Simulation summary

orthorhombic Tb2Pt3Al5 [Cmc21, No. 36] by linear response in r2SCAN => λ_ep (r2SCAN) 0.52
hexagonal SrTa4O11 [P6322, No. 182] by r2SCAN+rVV10 => D_calc 7.87 g/cm^3, E_hull (compound itself excluded from the hull) -11 meV atom⁻¹, cohesive energy 7.43 eV/atom
MgHg2CdTe4 [I-42m] by r²SCAN => lattice thermal conductivity along the a axis at 300 K from the Boltzmann transport equation with r2SCAN 0.90 W/(m K), BTE-calculated b-direction phonon thermal conductivity κ_ph at 300 K in r2SCAN 0.90 W/(m K), κ_L,c(300 K) from DFT (r2SCAN) + phonon BTE 0.63 W/(m K), MFP below which phonons contribute 50% of κ_lat at 300 K (r²SCAN, BTE) 24.5 nm, κ_L (avg., isotopically pure, 300 K, r2SCAN-BTE) 0.81 W/(m K), four-phonon (4ph) share of scattering among the phonons responsible for heat transport at 300 K from the Peierls–Boltzmann equation in r2SCAN 32.6 %
Li3Mg4Ni [P4/mmm] by r²SCAN => largest atom-resolved magnetic moment 0.43 μB, saturation magnetization 0.03 T, modulus of the electron spin polarization P(E_F) 2 %, E(lowest non-FM order) − E(FM) 11 meV per magnetic atom
cubic MnCo [Pm-3m, No. 221] by r²SCAN => largest atom-resolved magnetic moment 3.03 μB, saturation magnetization 2.05 T, modulus of the electron spin polarization P(E_F) 83 %, E(lowest non-FM order) − E(FM) 43 meV per magnetic atom
Ti5C3As2 [R-3m] by phonons alone in PBEsol, at 300 K => electron mean free path λ (300 K) 4.6 nm
orthorhombic TbNiIn2 [Cmcm, No. 63] by r2SCAN+rVV10 => bulk modulus 94 GPa
orthorhombic CaCu6In6 [Immm, No. 71] by r²SCAN => formation energy per atom -0.16 eV/atom
Sr2Cu(SeO3)3 [P-1] by r2SCAN+U => volume 15.0 Å3/atom
Ca2AlTaO6 [P21/c], start: r²SCAN by GW (G0W0 from r2SCAN) => calculated band gap 6.67 eV
monoclinic Tl2Ni3F8 [C2/m, No. 12] by r2SCAN+U => D_calc 5.89 g/cm^3, E_hull (compound itself excluded from the hull) 33 meV atom⁻¹
Hf2TlC MAX phase by r²SCAN => total magnetic moment per atom 0.00 μ_B/atom
orthorhombic LuY3N4 (010) [Cmmm, No. 65] by r²SCAN => E_surf 1.17 J/m^2
orthorhombic TbScS3 [Pnma, No. 62] by HSE (remark: 4f levels left out) => calculated band gap 2.71 eV
Hg5O2F5 [P-1] by r2SCAN+rVV10 => calculated band gap 0.71 eV
triclinic CuGe12Si16P3 (031) [P1, No. 1] by r²SCAN (remark: may be polar) => E_surf 1.21 J/m^2
monoclinic Hg2CdTe3 [Cc, No. 9], temperature: 300 by GGA-PBEsol (remark: without scattering by electrons) => phonon thermal conductivity κ_ph in the best heat-conducting direction at 300 K (Boltzmann transport, PBEsol functional) 1.24 W/(m K), average lattice thermal conductivity of the isotopically pure crystal at 300 K (BTE, PBEsol) 1.18 W/(m K), a-axis lattice thermal conductivity at 300 K (BTE, PBEsol) 1.19 W/(m K), PBEsol phonon thermal conductivity in the b direction at 300 K from Boltzmann transport theory 1.14 W/(m K), κ_lat,c (300 K, BTE, PBEsol) 1.19 W/(m K)
monoclinic LiCrGe2O6 [C2/c, No. 15] by r2SCAN+U with the gap of HSE06, with independent particles => thin-film extinction coefficient (k) at λ = 193 nm 0.21, film RI at 193 nm 2.35
cubic MgBe13 [Fm-3c, No. 226] by r²SCAN => total magnetic moment per atom 0.00 μ_B/atom
tetragonal ScInS3 [I41/amd, No. 141] by r²SCAN => ε_inf 6.34
NdFe2Ge2 [I4/mmm], j: 0.4, double counting: fixed, bands: r2scan, kelvin: 600 by r2SCAN+DMFT at 600 K with J = 0.4 eV and a fixed double counting (remark: with mostly assumed scattering) => κ_e(600 K) from paramagnetic DMFT 16.6 W/(m K)
orthorhombic LaTiO3 (101) by r2SCAN+rVV10 => E_surf 1.57 J/m^2
cubic Ba2ZnWO6 [Fm-3m, No. 225] by r2SCAN's bands fitted to HSE06's (with spin-orbit coupling) => HSE06+SOC band gap of the bands used 4.46 eV
rhombohedral LiSc3Rh4 (11-23) [R-3m, No. 166] by r²SCAN => E_vac − E_F 3.63 eV
tetragonal YPb2 [I41/amd, No. 141] by r²SCAN => total magnetic moment per atom 0.00 μ_B/atom
ZnBeSe2 [I-42d] by Boltzmann equation in r2SCAN+rVV10 => fraction of the phonon thermal conductivity carried by interband tunneling at 300 K (r2SCAN BTE) 0.92 %, ratio of maximum to minimum directional lattice thermal conductivity at 300 K from the Boltzmann transport equation with the r2SCAN functional 1.03, smallest eigenvalue of the κ_L tensor at 300 K (r2SCAN-BTE) 18.14 W/(m K), average phonon linewidth-to-frequency ratio at 300 K from the Boltzmann transport equation with r2SCAN 0.51 %, average lattice thermal conductivity at 300 K from the Boltzmann transport equation with r2SCAN 18.52 W/(m K)
α-ZnP2O6 [C2/c] by HSE06 with spin-orbit coupling => E_g,dir − E_g (HSE06+SOC) 0.05 eV, HSE06 band gap reduction due to spin-orbit coupling 0.00 eV
AgMg2InSe4 [Cm] by r2SCAN+rVV10 => lattice thermal conductivity along the a axis at 300 K from the Boltzmann transport equation with r2SCAN 0.82 W/(m K), BTE-calculated b-direction phonon thermal conductivity κ_ph at 300 K in r2SCAN 1.50 W/(m K), κ_L,c(300 K) from DFT (r2SCAN) + phonon BTE 1.02 W/(m K), MFP below which phonons contribute 50% of κ_lat at 300 K (r²SCAN, BTE) 6.8 nm, κ_L (avg., isotopically pure, 300 K, r2SCAN-BTE) 1.14 W/(m K), four-phonon (4ph) share of scattering among the phonons responsible for heat transport at 300 K from the Peierls–Boltzmann equation in r2SCAN 30.0 %
trigonal CdSbP [P3m1, No. 156] by r2SCAN, for the best-conducting or the mean polarisation => lowest plasmon energy ħω_p (highest-conductivity or averaged polarization) 13.85 eV
orthorhombic Cu2SiS3 [Cmc21, No. 36] by B3LYP (remark: without LO-TO splitting) => highest phonon wavenumber at q = 0 (without LO–TO splitting) 545 cm^-1
monoclinic SnIrTe (001) [P21/c, No. 14] by r2SCAN+rVV10 => E_surf 1.18 J/m^2
AgZn2GaSe4 [I-42m], gap: HSE06, wavelength: 589, thickness: 500 by r2SCAN with independent particles and HSE06's gap, where absorption reaches 1 per μm => optical absorption edge taken at α = 1 μm⁻¹ 1.90 eV